Simulation summary

With r²SCAN+rVV10//rev-vdW-DF2, we obtain for the reaction CH2* + O* → CH* + OH* on Ru(10-15) (remark: the same calculation in rev-vdW-DF2 missed its lab check) an activation energy relative to the separately adsorbed reactants of 1.49 eV.

With transition-state theory on optB88-vdW//r²SCAN+rVV10, we obtain for the reaction Ru(tmm)(CO)3 → Ru(tmm)(CO)2* + CO (Ru(tmm)(CO)3 = tricarbonyl(trimethylenemethane)ruthenium) at a full inhibitor layer of acetylacetone (enol) (bound by Hacac + OH* → C5H7O2* + H2O; 3.1 per nm²), less one molecule per cell, on amorphous Ta2O5 with 4.7 OH/nm² (1.27 nm² surface unit cell, gas-phase pressure of 10 Pa) (remark: not checked against measurements; an unconfirmed saddle; one patch of a glass that a learned potential made; the slab has a lower form; with estimated vibrations) an Ea(from adsorbed state, 250 °C) in the Arrhenius rate law of 1.55 eV, a log10 of the forward rate constant from the adsorbed state (s⁻¹) at 250 °C of -0.8, a log10 of the reverse rate constant in s⁻¹ at 250 °C of 11.2 and a log10 of the fraction of impinging molecules that react at 250 °C of -9.1.